| formula | space group | method | result |
|---|---|---|---|
| MnPdPtZn | I-4m2, no. 119 | r2SCAN + SOC | orbital moment of Mn for c-axis magnetisation 0.025 Bohr magnetons; mL(Mn) with spins along the a direction 0.024 Bohr magnetons |
| MnAuTe4 | C2/m, no. 12 | r2SCAN + SOC | μ_orb of Mn (spins ∥ [1 0 −0.19]) 0.059 Bohr magnetons |
| Hf2Co3Ru | R-3m, no. 166 | r2SCAN + SOC | orbital moment of Hf for c-axis magnetisation -0.029 Bohr magnetons; mL(Hf) with spins along the a direction -0.032 Bohr magnetons; mL(Ru) with spins along the a direction 0.028 Bohr magnetons |
| V4WFe | P4/mmm, no. 123 | r2SCAN + SOC | orbital moment of Fe for c-axis magnetisation 0.037 Bohr magnetons; mL(Fe) with spins along the a direction 0.039 Bohr magnetons |
| CrBr3 | R-3 | r2SCAN + SOC | orbital moment of Cr for c-axis magnetisation 0.016 Bohr magnetons |
| Cs2EuI4 | I4/mmm, no. 139 | r2SCAN + SOC | orbital moment of Eu for c-axis magnetisation -0.004 Bohr magnetons; mL(Eu) with spins along the a direction -0.003 Bohr magnetons |
| Cu3NiSe4 | P-43m, no. 215 | r2SCAN + SOC | mL(Se) with spins along the a direction -0.008 Bohr magnetons |
| Ba2LaRuO6 | R-3, no. 148 | r2SCAN + SOC | μ_orb of Ru (spins ∥ [0.57 −0.08 1]) -0.018 Bohr magnetons; μ_orb of O (spins ∥ [0.57 −0.08 1]) 0.004 Bohr magnetons; μ_orb of Ru (spins ∥ [1 −0.39 −0.13]) -0.017 Bohr magnetons; μ_orb of O (spins ∥ [1 −0.39 −0.13]) 0.004 Bohr magnetons |
| CrPd6Sb | P4/mmm, no. 123 | r2SCAN + SOC | orbital moment of Cr for c-axis magnetisation 0.018 Bohr magnetons; mL(Cr) with spins along the a direction 0.016 Bohr magnetons |
| GdBiO3 | R-3, no. 148 | r2SCAN + SOC | orbital moment of Gd for c-axis magnetisation 0.016 Bohr magnetons; mL(Gd) with spins along the a direction 0.016 Bohr magnetons |
| NaBeVSe3 | Cmcm, no. 63 | r2SCAN + SOC | mL(V) with spins along the a direction -0.033 Bohr magnetons; V orbital moment for magnetization along the b axis -0.020 Bohr magnetons |
| Sc6MnBi2 | P-62m, no. 189 | r2SCAN + SOC | orbital moment of Mn for c-axis magnetisation 0.008 Bohr magnetons; orbital moment of Bi for c-axis magnetisation 0.006 Bohr magnetons; mL(Mn) with spins along the a direction 0.008 Bohr magnetons; mL(Bi) with spins along the a direction 0.007 Bohr magnetons |
| CuNiCoSe4 | Imma, no. 74 | r2SCAN + SOC | orbital moment of Ni for c-axis magnetisation 0.024 Bohr magnetons; mL(Ni) with spins along the a direction 0.018 Bohr magnetons |
| NaMn(SO4)2 | C2/m | r2SCAN + SOC | μ_orb of Mn (spins ∥ [−0.24 0.20 1]) -0.020 Bohr magnetons; μ_orb of Mn (spins ∥ [0.01 1 −0.11]) -0.019 Bohr magnetons |
| CrHfF6 | I4/mmm, no. 139 | r2SCAN + SOC | Cr orbital magnetic moment (spin quantization axis along [110]) -0.012 Bohr magnetons |
| VPd2Pt9 | P4/mmm, no. 123 | r2SCAN + SOC | orbital moment of Pd for c-axis magnetisation -0.012 Bohr magnetons; mL(Pd) with spins along the a direction -0.015 Bohr magnetons |